DFT results

With r²SCAN+rVV10, we obtain for Tl₃HgSe₂ [C2/m] a maximum ρλ over the transport axes of 45.2 ×10⁻¹⁶ Ω m². Calculations on BaPd₂Al [P6₃/mmc] with DFT-r2SCAN yield a maximum ρλ over the transport axes of 58.3 ×10⁻¹⁶ Ω m².